Computed values

LDA+U predicts that Ru substituting for V in YVO4 (space group I41/amd) (1 in 6) has a net μ_spin per cell of 1 μB and a maximum spin magnetic moment on a single atom of 0.571 μB.
vdW-DF-cx gives zirconium(IV) selenide (space group No. 166) (remark: doubtful: it includes the strain energy of another functional's geometry) an E_form of -1.42 eV atom⁻¹.